Simulation summary

compound & space group & case & theory & remark & result \\
\hline
monoclinic Ga2S3 & Cc & Zn on Ga's site, site 4a at 0.16 0.4 0.49 & r²SCAN with HSE06 band edges & further charges may be stable & unpaired electrons (charge 0) 1; unpaired electrons (charge -1) 0.00 \\
PrInO3 & Pnma & Mg on In's site & r²SCAN with HSE06 band edges & - & unpaired electrons (charge +1) 0.00; unpaired electrons (charge 0) 1; unpaired electrons (charge -1) 0.00 \\
Li7TaO6 & R3 & Li vacancy, site 9b at 0.02 0.73 0.56 & r²SCAN with HSE06 band edges & further charges may be stable & unpaired electrons (charge 0) 1; unpaired electrons (charge -1) 0.00 \\
Hf$_{3}$O$_{3}$N$_{2}$ & Cm & N self-interstitial & r²SCAN with HSE06 band edges & further charges may be stable & unpaired electrons (charge +5) 0.00; unpaired electrons (charge +3) 0.00; unpaired electrons (charge +1) 0.00; unpaired electrons (charge 0) 1; unpaired electrons (charge -3) 0.00 \\
CuAu-ordered Ga$_{2}$AsP & P$\bar{4}$m2 & As self-interstitial & r²SCAN with HSE06 band edges & - & unpaired electrons (charge +1) 0.00; unpaired electrons (charge 0) 1; unpaired electrons (charge -1) 0.00 \\
CuCdGaS$_{3}$ & Cm & Cu-on-Ga antisite defect & r²SCAN with HSE06 band edges & further charges may be stable & unpaired electrons (charge 0) 0.00; unpaired electrons (charge -1) 1; unpaired electrons (charge -2) 0.00 \\
InBr3 & R-3 & interstitial In & r²SCAN+rVV10 with HSE06 band edges & further charges may be stable & unpaired electrons (charge +3) 0.00; unpaired electrons (charge +2) 1; unpaired electrons (charge +1) 0.00; unpaired electrons (charge -1) 0.00 \\
maricite-type AgMgVO$_{4}$ & - & Ni dopant on a Mg site & r²SCAN with HSE06 band edges & further charges may be stable & unpaired electrons (charge +1) 1; unpaired electrons (charge 0) 2; unpaired electrons (charge -1) 1 \\
sulvanite Cu$_{3}$NbTe$_{4}$ & P$\bar{4}$3m & Nb self-interstitial & r²SCAN+rVV10 with HSE06 band edges & - & unpaired electrons (charge +2) 1; unpaired electrons (charge +1) 2; unpaired electrons (charge 0) 1; unpaired electrons (charge -1) 0.00 \\
AlVO$_{4}$ & C2/m & vanadium monovacancy & r²SCAN with HSE06 band edges & - & unpaired electrons (charge +1) 0.00; unpaired electrons (charge 0) 1; unpaired electrons (charge -1) 2; unpaired electrons (charge -2) 1; unpaired electrons (charge -3) 0.00; unpaired electrons (charge -4) 1 \\
LiScO2 & I41/amd & interstitial O & r²SCAN with HSE06 band edges & further charges may be stable & unpaired electrons (charge +2) 2; unpaired electrons (charge +1) 1; unpaired electrons (charge 0) 0.00; unpaired electrons (charge -2) 0.00 \\
Zr$_{3}$O$_{3}$N$_{2}$ & Cm & N monovacancy, site 2a: 0.56 0 0.36 & r²SCAN with HSE06 band edges & further charges may be stable & unpaired electrons (charge +3) 0.00; unpaired electrons (charge +2) 1; unpaired electrons (charge +1) 0.00 \\
SrZrO3 & Pnma & Sr vacancy & r²SCAN with HSE06 band edges & further charges may be stable & unpaired electrons (charge +2) 0.00; unpaired electrons (charge -1) 1; unpaired electrons (charge -2) 0.00 \\
brannerite-type MgV$_{2}$O$_{6}$ & - & Mg self-interstitial & r²SCAN with HSE06 band edges & further charges may be stable & unpaired electrons (charge +2) 0.00; unpaired electrons (charge +1) 1 \\
Mg$_{3}$WN$_{4}$ & Pmn2$_{1}$ & N monovacancy, site 2a: 0 0.14 0.6 & r²SCAN with HSE06 band edges & further charges may be stable & unpaired electrons (charge +2) 1; unpaired electrons (charge +1) 0.00; unpaired electrons (charge 0) 1; unpaired electrons (charge -1) 2; unpaired electrons (charge -2) 1 \\
Li$_{2}$ZnSnSe$_{4}$ & Pc & Al dopant on a Sn site & r²SCAN with HSE06 band edges & - & unpaired electrons (charge +1) 0.00; unpaired electrons (charge 0) 1; unpaired electrons (charge -1) 0.00 \\
Ca$_{2}$Hf$_{7}$O$_{16}$ & R$\bar{3}$ & Ca monovacancy & r²SCAN with HSE06 band edges & - & unpaired electrons (charge +2) 2; unpaired electrons (charge +1) 1; unpaired electrons (charge 0) 0.00; unpaired electrons (charge -1) 1; unpaired electrons (charge -2) 0.00 \\
ZnBeTe2 & Pmn21 & Mn on Zn's site & r²SCAN+rVV10 with HSE06 band edges & - & unpaired electrons (charge 0) 5; unpaired electrons (charge -1) 4 \\
YScO$_{2}$(O$_{2}$) & Cm & Y monovacancy & r²SCAN with HSE06 band edges & - & unpaired electrons (charge +2) 3 \\
Sr$_{2}$BiScO$_{6}$ & P2$_{1}$/c & Li dopant on a Sr site & r²SCAN with HSE06 band edges & further charges may be stable & unpaired electrons (charge +2) 1; unpaired electrons (charge +1) 0.00; unpaired electrons (charge -1) 0.00 \\
λ-PrBO$_{3}$ & - & Be dopant on a B site & r²SCAN with HSE06 band edges & - & unpaired electrons (charge +1) 0.00; unpaired electrons (charge 0) 1; unpaired electrons (charge -1) 0.00 \\
CuSbS3 & R-3 & interstitial Sb & r²SCAN+rVV10 with HSE06 band edges & further charges may be stable & unpaired electrons (charge +3) 0.00; unpaired electrons (charge +2) 1; unpaired electrons (charge +1) 0.00 \\
brannerite-type CdV2O6 & C2/m & Mo on V's site & r²SCAN with HSE06 band edges & further charges may be stable & unpaired electrons (charge +1) 0.00; unpaired electrons (charge 0) 1 \\
LiAg$_{2}$PS$_{4}$ & I$\bar{4}$2m & S monovacancy & r²SCAN with HSE06 band edges & - & unpaired electrons (charge +2) 0.00; unpaired electrons (charge +1) 1; unpaired electrons (charge 0) 0.00 \\
Zn2GeSiN4 & P21 & Li on Zn's site, site 2a at 0.08 0 0.37 & r²SCAN with HSE06 band edges & further charges may be stable & unpaired electrons (charge 0) 1; unpaired electrons (charge -1) 0.00 \\
InSb-I & - & In-on-Sb antisite defect & r²SCAN+rVV10 with HSE06 band edges & further charges may be stable & unpaired electrons (charge 0) 0.00; unpaired electrons (charge -1) 1 \\
Fr$_{3}$Lu(PO$_{4}$)$_{2}$ & P$\bar{3}$m1 & Mg dopant on a Lu site & r²SCAN with HSE06 band edges & further charges may be stable & unpaired electrons (charge 0) 1; unpaired electrons (charge -1) 0.00 \\
Sr$_{3}$SbBO$_{3}$ & P6$_{3}$/mmc & O-on-Sb antisite defect & r²SCAN with HSE06 band edges & - & unpaired electrons (charge +1) 0.00; unpaired electrons (charge 0) 1; unpaired electrons (charge -1) 0.00 \\
Ba$_{2}$LaTaO$_{6}$ & C2/m & Y dopant on a Ba site & r²SCAN with HSE06 band edges & further charges may be stable & unpaired electrons (charge +1) 0.00; unpaired electrons (charge 0) 1 \\
Y4Al2O9 & P21/c & Y vacancy, site 4e at 0.34 0.13 0.94 & r²SCAN with HSE06 band edges & further charges may be stable & unpaired electrons (charge +2) 1; unpaired electrons (charge +1) 0.00; unpaired electrons (charge -2) 1; unpaired electrons (charge -3) 0.00 \\
CuP$_{10}$ & P$\bar{1}$ & Cu monovacancy, Wyckoff position 2i (0.23, 0.12, 0.47) & r²SCAN+rVV10 with HSE06 band edges & further charges may be stable & unpaired electrons (charge +1) 0.00; unpaired electrons (charge 0) 1; unpaired electrons (charge -1) 0.00 \\
Cu$_{2}$ZnSiSe$_{2}$S$_{2}$ & C2 & P dopant on a Si site & r²SCAN with HSE06 band edges & - & unpaired electrons (charge +1) 0.00; unpaired electrons (charge 0) 1; unpaired electrons (charge -1) 0.00 \\